First-principles data

Task: estimate the DFT (r2SCAN) result for LiNi3 [Imm2].
Answer: ΔHf 0.01 eV atom⁻¹

Task: estimate the DFT (LDA) result for AcSn3 [Pm-3m].
Answer: ΔHf -0.56 eV atom⁻¹

Q: What does DFT (r2SCAN) give for In8Pb2Bi [C2/m]?
A: The ΔHf is 0.03 eV atom⁻¹.

Q: What does DFT (PBEsol) give for LaFe6Pd2TlSb24 [Fd-3]?
A: The ΔHf is -0.26 eV atom⁻¹.

Q: What does r2SCAN+rVV10 give for MgCuSb [I-4c2]?
A: The ΔHf is -0.27 eV atom⁻¹.

Task: estimate the r2SCAN+rVV10 result for Fe2RuTe3Se3 [Pmn21].
Answer: ΔHf -0.28 eV atom⁻¹

Task: estimate the DFT (r2SCAN) result for Zn(OH)2·H2O [Cc].
Answer: ΔHf -1.18 eV atom⁻¹

Q: What does DFT (r2SCAN) give for Sr3LaFe2Mo2O12 [P-4]?
A: The ΔHf is -2.65 eV atom⁻¹.

Task: estimate the HSE06+D3 result for PTeI [R3m].
Answer: ΔHf 0.08 eV atom⁻¹

Task: estimate the DFT (r2SCAN) result for Ca3Y2C10 [Immm].
Answer: ΔHf -0.22 eV atom⁻¹

Q: What does DFT (r2SCAN) give for ZrNiBi [F-43m]?
A: The ΔHf is -0.37 eV atom⁻¹.

Q: What does DFT (r2SCAN) give for BaPb2 [Pnma]?
A: The ΔHf is -0.62 eV atom⁻¹.